Calculated properties

Formula & Symmetry & System & Functional & Result \\
\hline
monoclinic Cu$_4$HfZrSe$_6$ & #6 & uniaxial [010] strain of -1.6% & r2SCAN+D3(BJ) & theoretical minimum direct band gap 0.442 eV \\
orthorhombic strontium stannate (SrSnO$_3$) & #74 & under an applied pressure of 5 GPa & HSE06 hybrid DFT & largest O–ligand distance in the first coordination shell 2.037 angstrom; relative volume change -2.827 % \\